DFT results

With mBJ, we obtain for Cs2SrSnGeTe4 (Cm) a directionally averaged hole effective mass (harmonic mean) of 0.608 m_0.

With vdW-DF2, we obtain for Cs2NaFeBr6 (Fm-3m) (remark: not the ground state; doubtful) a directionally averaged hole effective mass (harmonic mean) of 1.339 m_0.

With r²SCAN+D3(BJ), we obtain for C₄H₂₀B₄Cl₂N₂O₆ (P1̄) (+2.4% axial strain in the [010] direction) (remark: doubtful) a directionally averaged hole effective mass (harmonic mean) of 6.433 m_0.

With mBJ, we obtain for Sr₂GeO₂S₂ (C2/m) (remark: doubtful) a directionally averaged hole effective mass (harmonic mean) of 1.429 m_0.

With r2SCAN meta-GGA, we obtain for Zn₄MgSe₄Te (R3m) (with the lattice vectors of CdZn₄Se₄Te) a directionally averaged hole effective mass (harmonic mean) of 0.453 m_0.

Calculations on In4Al3N7 (R3m) with r2SCAN meta-GGA yield a directionally averaged hole effective mass (harmonic mean) of 0.688 m_0.

Calculations on indium gallium aluminum phosphide (InGa₂Al₃P₆) (R3) with mBJ yield a directionally averaged hole effective mass (harmonic mean) of 0.390 m_0.

With optB88-vdW, we obtain for A-type La₂O₃ (under +3% shear between [11̄00] and [0001]) (remark: doubtful) a directionally averaged hole effective mass (harmonic mean) of 1.639 m_0.

With HSE06 hybrid DFT, we obtain for CsSbF₄ (C2) (with the lattice vectors of CsAsF₄) (remark: doubtful) a directionally averaged hole effective mass (harmonic mean) of 4.820 m_0.

With vdW-DF2, we obtain for Al2Te3 (I41md) a directionally averaged hole effective mass (harmonic mean) of 0.448 m_0.

Calculations on SiO₂ (P2₁/c) (under biaxial strain of -1.5% in the (100) plane) with rev-vdW-DF2 yield a directionally averaged hole effective mass (harmonic mean) of 2.726 m_0.

With TASK, we obtain for ordered Al₀.₆₂₅Ga₀.₃₇₅N (C222) (+1.5% axial strain in the [100] direction) a directionally averaged hole effective mass (harmonic mean) of 0.745 m_0.